Q: What does PBEsol give for the Mg3Ge2 (100) surface (P43212) (8.0 Å thick film)?
A: The E_vac − E_F is 3.82 eV.

Q: What does HSE06 give for a neutral selenium vacancy defect (Vac_Se) (next to 2 Cu) in a sheet of Cu2Sb2Se5 (36-atom host supercell)?
A: The E_vac − E_F is 5.83 eV.